Computed values

CaLi4As2 (space group R-3m); HSE06; calculated smallest valence-to-conduction band gap at the same k-point: 2.465 eV; hole conductivity effective mass (directional harmonic mean): 0.340 m₀
HfReS2Se2 (space group P-3m1); LDA; density of states N(E) averaged over approximately EF ± 0.2 eV: 0.816 states/eV per atom; spin polarization near the Fermi level: 35.37 %; largest single-site spin moment (m_max): 0.481 μB
Ge5Si10C (space group P3m1); rMS-RPBEl; density of states N(E) averaged over approximately EF ± 0.4 eV: 0.054 states/eV per atom
W3Au (space group Pm-3n), +1.6% uniaxial strain along [111]; r²SCAN+SOC; ΔE vs. the undeformed cell: 1.233 meV/atom; uniaxial normal stress (compression negative): 1.673 GPa
Mn2Fe3Al4 (space group P-3m1), at a pressure of 4 GPa; MACE-MPA-0 (machine-learned potential); volume: 12.0 Å³/atom
Mg2ScSbN4 (space group Pmn2_1); G0W0+BSE; refractive index at λ = 589 nm from the Bethe–Salpeter equation: 2.432
Fe2InSi (space group P4/mmm), FM spin arrangement; PBEsol; formation enthalpy: -0.15 eV per atom
NbWAl6 (space group C2/m); revTPSS; density of states N(E) averaged over approximately EF ± 0.2 eV: 0.426 states/eV per atom
Ba3GaO (space group Pm-3m); HSE06; formation enthalpy: -1.20 eV per atom
Al7P4Sb3 (space group R3), -1% equibiaxial strain in (11-20); TPSSh; calculated smallest valence-to-conduction band gap at the same k-point: 2.096 eV
Cs2NiF6 (space group Fm-3m); r2SCAN; me*: 4.72 m₀
In2CoNiSn2 (space group R3m), +1.6% biaxial strain in the (11-20) plane; r²SCAN-L; density of states N(E) averaged over approximately EF ± 0.2 eV: 0.589 states/eV per atom